Computed values

Calculations on Ti incorporated on the La sublattice in Rb₂LaBiS₄ (P2/m) (1 out of 4) with r2SCAN yield an a of 7.240 Å, a lattice parameter b of 4.166 Å, a lattice parameter c of 8.028 Å, an average of the 6 shortest interatomic distances from the doping site of 2.603 Å and a ΔV/V (per-atom volumes) of -3.339 %.

With PBEsol, we obtain for Cl substituting for O (next to 1 W) in Ba2WMoO8 (I-4) (1 in 16) a M_tot per cell of 1 Bohr magnetons.

With GAM, we obtain for the (010) surface of TiWNi2Si2 (P21/m) (3.6 Å film) a density of states within about 0.2 eV of the Fermi energy of 0.889 states/eV per atom.

With TM, we obtain for Cu4PbGeS4Se2 (Cm) (remark: doubtful: it includes the strain energy of another functional's geometry) a ΔE_f of -0.20 eV per atom.

With rev-vdW-DF2, we obtain for a neutral Sn interstitial in Zr₆AuSn₂ (P31m) (27-atom supercell) a density of states within about 0.4 eV of the Fermi energy of 0.807 states/eV per atom.

Calculations on Na incorporated on the Mo sublattice in vanadyl molybdate (VMoO₅) (P4/n) (1 out of 4) with HSE06 yield a M_tot per cell of 1 Bohr magnetons and a maximum atom-resolved spin moment of 0.148 Bohr magnetons.

With B3PW91, we obtain for YGe₂TaO₈ (I4̄m2) a computed largest spacing between adjacent energy levels near the Fermi level of 5.560 eV and a computed gap between the highest occupied and lowest unoccupied levels of 5.560 eV.

With N12, we obtain for half-Heusler LiAlSi (remark: doubtful: the k-points may have missed a band edge, or a crossing of bands) a computed gap between the highest occupied and lowest unoccupied levels of 0.028 eV.

With HSE06+D3(BJ), we obtain for a sheet of PdF4 (Cmce) (3 layers) (remark: doubtful) a computed minimum direct band gap of 0.871 eV.

Calculations on WPd₈ (I4/mmm) with PBEsol yield an atomic volume of 14.5 Å³ per atom.

Calculations on ordered Cs₂AuCuTe₀.₅SeS₀.₅ (P1) with PBEsol (remark: doubtful: it relaxed to a cell whose proportions differ from the given one's by over 8%) yield a mean high-frequency relative permittivity of 4.965 and a long-wavelength index of refraction (isotropic average) of 2.228.

Calculations on Mo₂As₃ (C2/m) with r2SCAN yield an atomic volume of 17.4 Å³ per atom.

With PBEsol, we obtain for a neutral Ge-on-Si antisite (next to 3 Ge and 1 Si) in Ge7Si3C4 (Cm) (42-atom cell) a density of states within about 0.4 eV of the Fermi energy of 0.189 states/eV per atom.

Calculations on the (100) surface of Ga₂AlP₃ (C2) (5.8 Å thick layer) with r2SCAN yield an average distance from each atom to its closest neighbor of 2.333 Å, a film thickness measured between the outermost atomic centers of 4.245 Å and a smallest interatomic separation of 2.314 Å.

Calculations on Ac2Cd2AsPO2 (Imma) with r2SCAN yield an electron band mass of 0.23 m_e.

With PBEsol, we obtain for the (101) surface of NbAu2Zn3 (P4/mmm) (11.1 Å film) a surface energy per unit area of 1.44 J/m2.

Calculations on the (11-20) surface of Co3Al (P-6m2) (6.4 Å film) with WC yield a magnetization M of 1.09 μ_B/atom.

With HSE06, we obtain for a sheet of W2SeTe3 (Pmc21) (2 layers) a computed energy gap of 1.30 eV.

Calculations on KV₂Br₂Cl₄ (C2) with LDA yield a density of states within about 0.4 eV of the Fermi energy of 0.690 states/eV per atom, a spin polarization P close to the Fermi level of 100 % and a maximum atom-resolved spin moment of 2.334 Bohr magnetons.

With optB88-vdW, we obtain for In incorporated on the Al sublattice in YCuAl (P31m) (1 out of 9) (remark: doubtful: it includes the strain energy of another functional's geometry) a substitutional energy of 0.29 eV.

Calculations on Cd incorporated on the Pd sublattice in palladium ditelluride (PdTe₂) (P3̄m1) (16.7% Cd doping) with r2SCAN yield an a of 4.121 Å, a lattice parameter c of 5.295 Å, an average of the 6 shortest interatomic distances from the doping site of 2.944 Å and a ΔV/V (per-atom volumes) of 3.368 %.

Calculations on the (100) surface of FeCo₄Ni₈ (C2/m) (11.6 Å thick layer) with HISS (remark: doubtful: the run may have ended in a false, metastable or unconverged electronic or spin state) yield a vacuum work function of 3.88 eV.

With mBEEF, we obtain for the (010) surface of Au₃In₄Sb₂ (Immm) (7.0 Å thick layer) (remark: doubtful: the cell's symmetry or starting geometry may have kept it from a lower structure) a density of states within about 0.2 eV of the Fermi energy of 0.412 states/eV per atom.

Calculations on ordered Sc₂AgIn₀.₅Al₀.₅ (R3̄m) with r2SCAN yield a density of states within about 0.4 eV of the Fermi energy of 0.724 states/eV per atom.

Calculations on Hf incorporated on the Zn sublattice in ilmenite-type zinc metatitanate (R3̄) (25% Hf doping) with HSE06 yield a computed largest spacing between adjacent energy levels near the Fermi level of 3.252 eV, a computed gap between the highest occupied and lowest unoccupied levels of 1.399 eV, a M_tot per cell of 2 Bohr magnetons and a maximum atom-resolved spin moment of 0.821 Bohr magnetons. In experiments on undoped ZnTiO3 (R-3), the band gap is 3.06 eV.

Calculations on Cl incorporated on the S sublattice in Sb₂SSe₂ (R3m) (1 out of 7) with r2SCAN+D3(BJ) yield an a of 4.031 Å.

Calculations on the (010) surface of iron(II) niobate (FeNb₂O₆) (C2/m) (3.7 Å thick layer) with HSEsol yield an ionization potential (IP) of 5.81 eV.

Calculations on the (010) surface of SrPdNiGa5 (Imm2) (7.1 Å film) with PBEsol yield a vacuum work function of 3.89 eV.

Calculations on davemaoite (calcium metasilicate) (Pm3̄m) with DD-RSH-CAM yield a computed largest spacing between adjacent energy levels near the Fermi level of 7.707 eV and a computed gap between the highest occupied and lowest unoccupied levels of 7.707 eV.

Calculations on In₂Ti₂O₇ (C2/m) with PBEsol yield a ΔE_f of -2.45 eV per atom.

Calculations on the (010) surface of In4Sn5 (C2/m) (4.8 Å film) with PBEsol yield a surface energy per unit area of 0.47 J/m2.

With HSE12s, we obtain for ordered Hf₀.₅Zr₀.₅NbN₂ (P6̄m2) a density of states within about 0.4 eV of the Fermi energy of 0.315 states/eV per atom.